Simulation summary

Task: estimate the DFT-r2SCAN result for the α-Rb₂Te(010) surface (5.5 Å thick film).
Answer: E_vac − E_CBM 0.76 eV
Measurements on Rb2Te (phase not stated) find an electron affinity of 0.5 eV.

Task: estimate the DFT-PBEsol result for the (001) surface of ZrSi2O6 (C2/c) (10.2 Å film).
Answer: E_vac − E_CBM 2.80 eV

Q: What does vdW-DF3-opt2 give for the SnGe₂(110) surface (No. 74) (d_slab = 6.0 Å, hydrogen termination)?
A: The E_vac − E_CBM is 3.36 eV.

Task: estimate the DFT-r2SCAN result for the SrTa₂O₆(112̄0) surface (No. 162) (10.6 Å thick film).
Answer: E_vac − E_CBM 3.28 eV

Task: estimate the DFT-PBEsol result for S-site Se (Se(S)) (3-fold site) in a sheet of Sc₂S₃ (substitution level 1/21).
Answer: E_vac − E_CBM 5.12 eV

Q: What does DFT-r2SCAN give for the Sc₃InGaN₅(010) surface (No. 44) (9.0 Å thick film)?
A: The E_vac − E_CBM is 2.81 eV.

Q: What does MVS give for a sheet of Bi4Sb2SeTe8?
A: The E_vac − E_CBM is 4.08 eV.

Q: What does rVV10 give for an isolated sheet of Sn₃Se₃S (No. 11) (1-layer)?
A: The E_vac − E_CBM is 4.84 eV.

Q: What does DFT-PBEsol give for the Zn₅S₂SeTe₂(112̄0) surface (No. 160) (8.1 Å thick film)?
A: The E_vac − E_CBM is 3.53 eV.

Task: estimate the r2SCAN+D3(BJ)-ATM result for the KCuS(001) surface (No. 62) (9.3 Å thick film).
Answer: E_vac − E_CBM 2.13 eV

Q: What does DFT-HSE06 give for the ScZrTaO₆(100) surface (No. 102) (4.8 Å thick film)?
A: The E_vac − E_CBM is 3.28 eV.

Task: estimate the PBEsol+D3 result for the (101) surface of SrGaAlSe4 (P4/nbm) (9.6 Å film).
Answer: E_vac − E_CBM 3.54 eV

Q: What does DFT-HSE06 give for a neutral H vacancy (6-fold site) in a sheet of LaH2Cl (72-atom cell)?
A: The E_vac − E_CBM is 3.70 eV.

Task: estimate the rVV10 result for an isolated sheet of GeTe (No. 156) (number of layers: 2) (remark: doubtful).
Answer: E_vac − E_CBM 4.42 eV
Experimentally, GeTe (R3m) has an electron affinity of 4.2 eV (2e+20 carriers per cm³, from Al-Al2O3-GeTe junction, tunnelling).

Q: What does DFT-r2SCAN give for the (100) surface of Cu2CdGeS4 (I-42m) (13.6 Å film)?
A: The E_vac − E_CBM is 5.07 eV.

Q: What does HISS give for the GaAl₂P₃(110) surface (No. 20) (10.4 Å thick film)?
A: The E_vac − E_CBM is 4.53 eV.